| Crystal | System | Method | Remark | Result |
|---|---|---|---|---|
| Al_Mo substitutional defect at the coincidence-site interface of tetragonal-phase MoSi$_2$(110) and N-terminated WC-structured TaN(0001) | Γ = 1/0.71 atoms/nm², 4:9 interface supercell, twisted by 0.1°, TaN lattice strained 2.8% and 2.5% | RPBE | the same calculation in r2SCAN missed its lab check; an idealized interface, with no sites tried inside the TaN; a lower, rearranged form isn't counted; the fracture surfaces are metastable | Rice-Wang change in the work of separation per solute atom (negative if embrittling) (solute on the TaN fracture surface) -1.41 eV |
| W replacing Cu at the coincidence-site interface joining the Al-terminated (001) face of θ-CuAl$_2$ to the (001) face of TiN | Γ = 1/0.72 atoms/nm², 1:4 interface supercell, twisted by 0°, TiN lattice strained 0.3% and 0.3% | GGA-PBEsol | the same calculation in r2SCAN missed its lab check; an idealized interface, with no sites tried inside the TiN; may depend strongly on the coverage | Rice-Wang change in the work of separation per solute atom (negative if embrittling) (solute on the CuAl2 fracture surface) 0.58 eV |
| O substituting for N at the Σ5 (310)[001] symmetric tilt grain boundary in rock-salt TiN | one solute atom per 0.57 nm² | RPBE | not checked against measurements | Rice-Wang change in the work of separation per solute atom (negative if embrittling) (solute left where the cleavage finds it) 0.36 eV |
| Mg-doped Σ9 (221)[1$\bar{1}$0] symmetric tilt grain boundary of fcc Ir | one impurity atom per 0.89 nm² | r²SCAN | only its sign was checked against measurements | Rice-Wang change in the work of separation per solute atom (negative if embrittling) (solute at its most stable site on either fracture surface) -1.02 eV; change in the work of separation per area (solute at its most stable site on either fracture surface) -0.18 J/m² |
| Ru at the Σ13 (320)[001] symmetric tilt grain boundary in fcc Cu | one impurity atom per 0.69 nm² | RPBE | only its sign in r2SCAN was checked against measurements | Rice-Wang change in the work of separation per solute atom (negative if embrittling) (solute left where the cleavage finds it) 0.92 eV |
| hcp Ru (10$\bar{1}$3)[1$\bar{2}$10] symmetric tilt grain boundary containing Ni | one impurity atom per 0.67 nm² | RPBE | only its sign in r2SCAN was checked against measurements | Rice-Wang change in the work of separation per solute atom (negative if embrittling) (solute at its most stable site on either fracture surface) -0.38 eV |
| Co substituting for Ru at the Σ5 (210)[001] symmetric tilt grain boundary in RuAl with the CsCl structure | one impurity atom per 1.19 nm² | RPBE | not checked against measurements | Rice-Wang change in the work of separation per solute atom (negative if embrittling) (solute at its most stable site on either fracture surface) -0.20 eV |
| interfacial Pd in the Mo(110)/Ti-TiN(111) coincidence interface (Ti-terminated TiN) | Γ = 1/0.98 atoms/nm², 14:13 interface supercell, twisted by 0.8°, TiN lattice strained 0.2% and -2.7% | GGA-PBEsol | the same calculation in r2SCAN missed its lab check; an idealized interface, with no sites tried inside the TiN | Rice-Wang change in the work of separation per solute atom (negative if embrittling) (solute on the TiN fracture surface) -0.59 eV |
| Ga at the Σ11 (332)[1$\bar{1}$0] symmetric tilt grain boundary in bcc Mo | one impurity atom per 0.93 nm² | RPBE | only its sign in r2SCAN was checked against measurements | Rice-Wang change in the work of separation per solute atom (negative if embrittling) (solute at its most stable site on either fracture surface) -1.00 eV |
| Ru in place of Si at the Σ9 (CSL) (221)[1$\bar{1}$0] symmetric tilt GB of fluorite CoSi$_2$ | one impurity atom per 1.27 nm² | GGA-PBEsol | not checked against measurements | Rice-Wang change in the work of separation per solute atom (negative if embrittling) (solute at its most stable site on either fracture surface) 0.53 eV |
| Ag at the coincidence interface of Mo(110) with Si-terminated 3C-SiC(111) | one solute atom per 0.84 nm², matched at 6:5 surface cells, rotated by 19.5°, SiC strained by 2.3% and 0.2% | GGA-PBEsol | the same calculation in r2SCAN missed its lab check; an idealized interface, with no sites tried inside the SiC; includes a transfer of charge that parted faces wouldn't have | Rice-Wang change in the work of separation per solute atom (negative if embrittling) (solute on the SiC fracture surface) -1.18 eV |
| Rh impurity at the coincidence interface of (111)-oriented Cu and (0001)-oriented Ru | solute coverage 1 atom per 0.72 nm², 13:12 coincidence cell, 16.1° rotation, Ru strained -2.7% and -2.7% | RPBE | the same calculation in r2SCAN missed its lab check; an idealized interface, with no sites tried inside the Ru; the conductor would break within itself first | Rice-Wang change in the work of separation per solute atom (negative if embrittling) (solute on the Cu fracture surface) 0.22 eV |
| Bi at the coincidence boundary between Cu (111) and hexagonal wurtzite AlN (0001) terminated by Al | Γ = 1/0.72 atoms/nm², 13:9 interface supercell, twisted by 13.9°, AlN lattice strained -2.2% and -2.2% | r²SCAN | this method missed its lab check; an idealized interface, with no sites tried inside the AlN; the conductor would break within itself first; includes a transfer of charge that parted faces wouldn't have | Rice-Wang change in the work of separation per solute atom (negative if embrittling) (solute on the AlN fracture surface) -3.20 eV; change in the work of separation per area (solute on the AlN fracture surface) -0.71 J/m² |
| ruthenium solute at the Σ7 CSL symmetric tilt boundary (321)[$\bar{1}$11] in fcc rhodium | one impurity atom per 0.81 nm² | r²SCAN | only its sign was checked against measurements; the host has moments that may be an artifact | Rice-Wang change in the work of separation per solute atom (negative if embrittling) (solute at its most stable site on either fracture surface) -0.01 eV; change in the work of separation per area (solute at its most stable site on either fracture surface) 0.00 J/m² |
| Mn at the Ru(0001)/Ti(0001) coincidence interface | solute coverage 1 atom per 1.01 nm², 16:13 coincidence cell, 13.9° rotation, Ti strained 2.2% and 2.2% | RPBE | the same calculation in r2SCAN missed its lab check; an idealized interface, with no sites tried inside the Ti; the conductor would break within itself first | Rice-Wang change in the work of separation per solute atom (negative if embrittling) (solute on the Ti fracture surface) 0.57 eV |
| O at the Σ19 (116)[1-10] symmetric tilt grain boundary in bcc W | one solute atom per 0.62 nm² | GGA-PBEsol | only its sign in r2SCAN was checked against measurements | Rice-Wang change in the work of separation per solute atom (negative if embrittling) (solute at its most stable site on either fracture surface) -1.69 eV |
| Ti substituting for Cu at the coincidence interface of Al-terminated θ-CuAl2(001) with Ti(0001) | one solute atom per 1.08 nm², matched at 3:15 surface cells, rotated by 15°, Ti strained by 0.1% and -3.6% | r²SCAN | this method missed its lab check; an idealized interface, with no sites tried inside the Ti; the partner has distorted; the host has moments that may be an artifact; the interface was relaxed in a higher electronic state; may depend strongly on the coverage; the conductor would break within itself first; the fracture surfaces are metastable | Rice-Wang change in the work of separation per solute atom (negative if embrittling) (solute on the Ti fracture surface) 1.44 eV; change in the work of separation per area (solute on the Ti fracture surface) 0.21 J/m² |
| Ru substituting for Co at the coincidence interface of B20 CoSi(001) with Ti-terminated TiN(111) | Γ = 1/1.15 atoms/nm², 6:15 interface supercell, twisted by 0°, TiN lattice strained 1.5% and -2.4% | r²SCAN | this method missed its lab check; an idealized interface, with no sites tried inside the TiN; r2SCAN probably overstates its magnetism; the host has moments that may be an artifact; the interface was relaxed in a higher electronic state; the conductor would break within itself first | Rice-Wang change in the work of separation per solute atom (negative if embrittling) (solute on the CoSi fracture surface) 0.34 eV; change in the work of separation per area (solute on the CoSi fracture surface) 0.05 J/m² |
| Cl_Cu at the Al-terminated θ-CuAl$_2$(001)/Ta-terminated WC-type TaN(0001) coincidence interface | Γ = 1/1.08 atoms/nm², 3:15 interface supercell, twisted by 15°, TaN lattice strained 0.1% and -3.7% | RPBE | the same calculation in r2SCAN missed its lab check; an idealized interface, with no sites tried inside the TaN; a lower, rearranged form isn't counted; may depend strongly on the coverage; the conductor would break within itself first; the fracture surfaces are metastable | Rice-Wang change in the work of separation per solute atom (negative if embrittling) (solute on the CuAl2 fracture surface) -1.87 eV |
| Co on the Ni site at the coincidence interface between NiAl(110) and Si-terminated 3C-SiC(111) | Γ = 1/1.16 atoms/nm², 10:14 interface supercell, twisted by 10.9°, SiC lattice strained 1.4% and -0.6% | GGA-PBEsol | the same calculation in r2SCAN missed its lab check; an idealized interface, with no sites tried inside the SiC | Rice-Wang change in the work of separation per solute atom (negative if embrittling) (solute on the NiAl fracture surface) 0.20 eV |
| interfacial Co in the Rh(111)/bcc-Ta(110) coincidence-lattice supercell | solute coverage 1 atom per 0.75 nm², 6:5 coincidence cell, 19.5° rotation, Ta strained -0.4% and -2.4% | RPBE | the same calculation in r2SCAN missed its lab check; an idealized interface, with no sites tried inside the Ta; the conductor would break within itself first | Rice-Wang change in the work of separation per solute atom (negative if embrittling) (solute on the Ta fracture surface) -0.09 eV |
| Zn at the coincidence interface of Cu(001) with TiN(001) | one solute atom per 0.83 nm², matched at 13:9 surface cells, rotated by 33.7°, TiN strained by 1.5% and 1.5% | r²SCAN | this method missed its lab check; an idealized interface, with no sites tried inside the TiN | Rice-Wang change in the work of separation per solute atom (negative if embrittling) (solute on the TiN fracture surface) 1.65 eV; change in the work of separation per area (solute on the TiN fracture surface) 0.32 J/m² |
| hydrogen solute at the Σ3[1$\bar{1}$0](111) symmetrical tilt grain boundary in body-centered cubic tantalum | one impurity atom per 0.76 nm² | GGA-PBEsol | only its sign in r2SCAN was checked against measurements | Rice-Wang change in the work of separation per solute atom (negative if embrittling) (solute at its most stable site on either fracture surface) -0.38 eV |
| Cu substituting for Al at the coincidence interface of NiAl(110) with bcc Ta(110) | one solute atom per 0.70 nm², matched at 2:3 surface cells, rotated by 0°, Ta strained by 0.1% and 0.1% | r²SCAN | this method missed its lab check; an idealized interface, with no sites tried inside the Ta; the conductor would break within itself first | Rice-Wang change in the work of separation per solute atom (negative if embrittling) (solute on the Ta fracture surface) 1.53 eV; change in the work of separation per area (solute on the Ta fracture surface) 0.35 J/m² |